Computed values

rhombohedral GdOF, Mössbauer hyperfine parameters of 155Gd / r2SCAN / Gd Mössbauer isomer shift with respect to a source in SmPd<sub>3</sub>: 0.56 mm/s / Mössbauer quadrupole coupling of gadolinium: 1.08 mm/s / V<sub>zz</sub>(Gd): 2.45 ×10²¹ V/m² / EFG asymmetry parameter η at the Gd site: 0.00